First-principles data

| Compound | System | Theory | Remark | Change in adsorption energy from the clean surface (positive if weaker) [eV] |
|---|---|---|---|---|
| H<sub>2</sub>O(ads) on Ru(0001) at a preadsorbed DMBD coverage of 1.3 nm⁻² | 1.59 nm² cell, dmbd: 2,3-dimethylbutadiene | r2SCAN+rVV10//rev-vdW-DF2 | the same calculation in rev-vdW-DF2 missed its lab check on clean surfaces; the clean surface's cell may differ in width | 0.05 |